1. Mg3Sn5O8 (Cmm2, no. 35), 2D sheet, layer count 1: HSE06+D3 (remark: doubtful) CBM depth below vacuum 2.62 eV
2. MoTe2, 2D sheet: LAK CBM depth below vacuum 3.81 eV
3. LaSeCl (Pnma, no. 62), (100) surface plane, 11.3 Å thick: r2SCAN+SOC CBM depth below vacuum 4.30 eV
4. GaSe, S(Se) defect (site 1 of 3) in a sheet, on 1 of 18 sublattice sites: DFT-HSE06 CBM depth below vacuum 3.28 eV
5. CoPSe (P2_13, no. 198), (001) surface plane, 8.3 Å thick: DFT-PBEsol CBM depth below vacuum 4.86 eV
6. SrCuO6I (P312), (11-20) surface, 5.1 Å film: r2SCAN+D4 CBM depth below vacuum 5.50 eV
7. CdGeN2 (Pna21), (010) surface, 10.3 Å film: DFT-HSE06 CBM depth below vacuum 4.19 eV
8. Sr5Se4Te (I4/m), (100) surface, 19.9 Å film: GAM CBM depth below vacuum 2.31 eV
9. Ca5As4P4 (C2/m, no. 12), (010) surface plane, 12.1 Å thick: DFT (LDA) CBM depth below vacuum 2.73 eV
10. Ga2V2O7 (C2/m, no. 12), (110) surface plane, 14.6 Å thick: SCAN+rVV10 CBM depth below vacuum 4.58 eV
11. xenotime-type ScAsO4, (110) surface plane, 9.5 Å thick: DFT-r2SCAN CBM depth below vacuum 4.17 eV
12. BNbO4 (F-43m, no. 216), (110) surface plane, 8.1 Å thick: DFT-HSE06 CBM depth below vacuum 4.99 eV
13. LiInSi2O6 pyroxene, (001) surface plane, 5.1 Å thick: DFT-r2SCAN CBM depth below vacuum 4.34 eV
14. ordered Hg0.5Zn0.5Te (I-42d, no. 122), (110) surface plane, 6.7 Å thick: DFT-PBEsol CBM depth below vacuum 3.84 eV
15. HgS (Pmn21), (100) surface, 3.8 Å film: DFT-r2SCAN CBM depth below vacuum 4.14 eV
16. BaAl2S4 (I422, no. 97), (100) surface plane, 3.8 Å thick: BEEF-vdW CBM depth below vacuum 3.42 eV